Simulation summary

compound & space group & case & functional & longitudinal speed of sound in a polycrystal [km/s] & transverse speed of sound in a polycrystal [km/s] & elastic Debye temperature [K] & experimental value \\
\hline
cubic Pd₃Fe & Pm3̄m, No. 221 & at the lattice parameters of Ni₃Fe & PET-OMat-S (machine-learned potential) & 8.068 & 3.670 & 553.7 & - \\
pyrite-type MgTe₂ & - & - & PET-OMat-S+D3(BJ) (machine-learned potential) & 3.810 & 2.176 & 236.0 & - \\
cubic V₆GaPb & Pm3̄, No. 200 & - & PET-OMat-S (machine-learned potential) & 4.490 & 1.507 & 207.6 & - \\
Sc2FeSe4 & Fd-3m & - & PET-OMat-S (machine-learned potential) & 4.232 & 1.854 & 216.2 & - \\
cubic Ba₂PbTiO₆ & Fm3̄m, No. 225 & - & PBEsol & 5.955 & 3.418 & 468.2 & - \\
cubic PdAu₃ & Pm3̄m, No. 221 & at the lattice parameters of NiAu₃ & EAM (force field) & 3.834 & 1.582 & 213.3 & - \\
cubic PbSe & Fm3̄m, No. 225 & at the lattice parameters of PbS & LDA & 3.917 & 2.046 & 232.5 & unstrained PbSe (Fm-3m): longitudinal speed of sound = 3200 m/s (300 K, ultrasonic pulse-echo), transverse speed of sound = 1750 m/s (300 K, ultrasonic pulse-echo), Debye temperature = 138 K (200 K, calorimetric) \\
L10 CoPt & P4/mmm, No. 123 & - & PBEsol & 5.081 & 2.784 & 393.6 & - \\
rock-salt SiC & Fm-3m & - & PBE & 11.29 & 7.027 & 1137 & SiC (3C, F-43m): Debye temperature = 1200 K (300 K); SiC (phase not stated): longitudinal speed of sound = 11.73 km/s (ultrasonic), transverse speed of sound = 7750 m/s (ceramic, ultrasonic pulse-echo) \\
spinel CuGa₂O₄ & Fd3̄m, No. 227 & - & MACE-MPA-0 (machine-learned potential) & 5.984 & 2.906 & 441.0 & - \\
hcp Ag & P63/mmc & started as hcp & LDA & 4.125 & 1.890 & 250.0 & Ag (3-layer polytype, Fm-3m): Debye temperature = 215 K (calorimetric, Debye curve fitted where Cm = half of 3R); Ag (Fm-3m): longitudinal speed of sound = 3704 m/s (isotropic, derived from tabulated elastic moduli), transverse speed of sound = 1660 m/s \\
cubic GaSb & F4̄3m, No. 216 & at the lattice parameters of InSb & PBEsol & 3.181 & 2.190 & 215.6 & unstrained GaSb (zincblende, F-43m): Debye temperature = 266 K (300 K) \\
cubic Pt₃Ag & Pm3̄m, No. 221 & - & MACE-MPA-0 (machine-learned potential) & 3.820 & 1.798 & 239.7 & - \\
rock-salt InSe & - & - & rev-vdW-DF2 & 3.451 & 1.632 & 184.8 & InSe (hexagonal): Debye temperature = 190 K \\
MgZnGa4O8 & F-43m & on the lattice of MgZnAl4O8 & SevenNet-l3i5 (machine-learned potential) & 7.641 & 3.389 & 532.8 & - \\
cubic BaTaO₃ & Pm3̄m, No. 221 & - & PET-OMAD-S (machine-learned potential) & 5.957 & 3.251 & 453.0 & - \\
Sr2GaBiO6 & Fm-3m & - & PET-OMat-S (machine-learned potential) & 5.740 & 3.236 & 447.5 & - \\
L12 MnPt3 & Pm-3m & - & MACE-MPA-0 (machine-learned potential) & 4.548 & 2.279 & 307.5 & - \\
ZrZn3 & Pm-3m & - & PET-MAD-S 1.6 (machine-learned potential) & 4.934 & 2.756 & 359.6 & - \\
diamond cubic Si & - & P = 3 GPa & GFN1-xTB (tight binding) & 8.749 & 4.686 & 562.2 & Si (Fd-3m) at ambient pressure: longitudinal speed of sound = 8.929 km/s (298 K, quasi-isotropic), transverse speed of sound = 5.34 km/s, Debye temperature = 630 K (approximate value) \\
spinel Co₃Se₄ & Fd3̄m, No. 227 & - & MACE-MPA-0 (machine-learned potential) & 4.723 & 2.360 & 303.8 & - \\
InGa3N4 & Pm-3m & - & PBE & 6.811 & 3.974 & 594.7 & - \\
monoclinic Al₃PAs₂ & Cm, No. 8 & - & GFN1-xTB (tight binding) & 5.732 & 3.069 & 367.0 & - \\
Ba2CaTeO6 & Fm-3m & - & PET-OMat-S (machine-learned potential) & 5.683 & 3.288 & 436.9 & - \\